| Crystal | Case | Functional | Remark | Result |
|---|---|---|---|---|
| a-SiO$_{2}$ terminated by OH at an areal density of 4.1 nm⁻² | band of the antisymmetric Si-O stretch of O bonded to C and Si (mixed with the O-C stretch of CH3 bonded to O; one mode per cell) at the reacting site after the step O-H* + Si(nPr)(OMe)3 → O-Si(OMe)3* + C3H8, 1.5 nm² cell | r2SCAN+rVV10 | one small patch, and a learned potential made the glass; the product may have lower forms | ⟨d⟩ of the stretching bonds 1.617 angstrom; k$_{∥}$ (Cartesian, interatomic, along the bond) 27.3 eV/Å²; proportion of the band due to the named motion 59 % |
| a-InGaZnO$_{4}$ terminated by OH at an areal density of 6.9 nm⁻² | band of the O-H stretch of hydrogen-bonded OH bonded to two Zn (one mode per cell) at the reacting site after the step O-H* + O-WF5* → (O)2WF4* + HF (earlier: WF6 binds at O-H and loses F as HF), 1.2 nm² cell | DFT (PBEsol) | one small patch, and a learned potential made the glass; the product may have lower forms | ⟨d⟩ of the stretching bonds 0.988 angstrom |
| β-Si3N4(0001) with 6.0 NH2 and 6.0 NH per nm² | band of the antisymmetric Si-C stretch of CH3 bonded to Si (mixed with the rock of CH3 bonded to Si; skeletal bend at Si bonded to two C and two N; the higher in wavenumber of 2 such; one mode per cell) at the reacting site after the step N-H* + SiMe2(NMe2)2 → N-SiMe2(NMe2)* + HNMe2, 1.5 nm² cell | DFT (PBEsol) | the product may have lower forms | ⟨d⟩ of the stretching bonds 1.876 angstrom |